Calculated properties

compound, space group, system, functional, remark, result
lanthanum yttrium indium sulfide (La2YIn3S6), C2/m, -, r2SCAN, -, mass density 4.480 g cm⁻³; average nearest-neighbor distance 2.894 angstrom; lattice parameter a 7.216 angstrom; unit cell dimension b 12.48 angstrom; c 7.812 angstrom; angle between the a and c axes of the conventional cell 107.8 degrees
gold indium tin antimonide (Au4In3Sn3Sb2), R3m, -, OFR2, -, electronic density of states near the Fermi level (within about 0.4 eV) 0.433 states/eV per atom
C3Si2, C2/m, -1% uniaxial strain parallel to [100], TASK, -, calculated minimum direct band gap 1.777 eV
RuMnPt3Ni, P4mm, at 2 GPa, PBEsol, -, volume 13.6 Å³ per atom
intermetallic AlMo, C2/m, -, PET-OMAD-S (machine-learned potential), -, "G_VRH 61.34 GPa; polycrystalline Young's modulus (Hill) 164.4 GPa; Poisson's ratio from the Hill-averaged bulk and shear moduli 0.340; speed of sound (longitudinal, polycrystalline) 6.093 km/s; shear sound speed (polycrystalline) 3.002 km/s; Debye temperature Θ_D from the average sound velocity 406.9 K"
zirconium tin silicide (Zr3SnSi), Cmmm, -, PBEsol, -, lattice parameter a 10.41 angstrom; unit cell dimension b 10.44 angstrom; c 3.698 angstrom; mass density 6.948 g cm⁻³; average nearest-neighbor distance 2.741 angstrom
Co2Al, P63/mmc, -, LDA, -, net magnetization 0.56 μ_B/atom
Hf2SnSSe5, P3m1, -, r2SCAN+D3(BJ), -, heat of formation -1.24 eV atom⁻¹
CS2, P42/mnm, under an applied pressure of 1.5 GPa, PBEsol+D3(BJ), doubtful: it includes the strain energy of another functional's geometry, enthalpy difference with respect to the Pnma structure 17.49 meV atom⁻¹
Al4As3Ga4P5, Pmm2, -, PBEsol+D3(BJ), doubtful, CBM effective mass 0.39 m₀
vanadium cobalt antimonide (V4Co5Sb5), I-4, -, WC, -, CBM effective mass 1.06 m₀
InS3Sb, Cmc21, -, r2SCAN+D3(BJ), -, hole eff. mass (directional harmonic avg.) 0.555 m₀
BeCd3SeTe3, P3m1, -, PBEsol, -, "mass density 5.665 g cm⁻³; average nearest-neighbor distance 2.609 angstrom; lattice parameter a 4.344 angstrom; c 14.49 angstrom; ⟨d_NN⟩ (Be site, 4-fold coordination) 2.557 angstrom"
HfRuGe, P-62m, -, LDA, -, electronic density of states near the Fermi level (within about 0.2 eV) 0.422 states/eV per atom
C16H4Br4N4, P-1, (100) in-plane biaxial strain of +3.6%, HSE06+D3, -, CBM effective mass 3.40 m₀
Al5AsIn2Sb6, R3m, (0001) in-plane biaxial strain of -3%, PBEsol0, -, calculated E_gap 1.33 eV
intermetallic Sc4FePd2Zn, R-3m, -, PET-OMat-S (machine-learned potential), -, G_VRH 39.03 GPa; polycrystalline Young's modulus (Hill) 102.4 GPa; elastic constant C11 144.7 GPa; elastic constant C12 69.70 GPa; elastic constant C13 59.51 GPa; elastic constant C33 151.3 GPa
C16H10O4S10, P-1, under an applied pressure of 2 GPa, HSE06+D3(BJ), -, calculated minimum direct band gap 1.374 eV
intermetallic Pd4AuIn, C2/m, "(001) biaxial strain, ε_∥ = +1.6%, ε_⊥ = 0", PBEsol, -, electronic density of states near the Fermi level (within about 0.2 eV) 0.505 states/eV per atom; strain energy E_s 9.268 meV atom⁻¹; avg. in-plane stress (+ = tension) 5.747 GPa
Sr3Sc2ZrO9, P-3m1, -, vdW-DF2, doubtful: it includes the strain energy of another functional's geometry, heat of formation -3.35 eV atom⁻¹
C3H5N9, P-1, under an applied pressure of 1.5 GPa, LDA, doubtful, hole eff. mass (directional harmonic avg.) 4.828 m₀
WNb2MoAs4, Pmm2, -, PET-OMAD-S (machine-learned potential), -, lowest Γ-point phonon frequency excluding acoustic modes (imaginary reported as negative) 63.96 1/cm
C18H14N2S4, P21/c, (100) in-plane biaxial strain of +1%, r2SCAN+D4, doubtful, hole eff. mass (directional harmonic avg.) 5.492 m₀
titanium iridium silicide (TiIrSi), P-62m, -, PBEsol, -, volume 14.3 Å³ per atom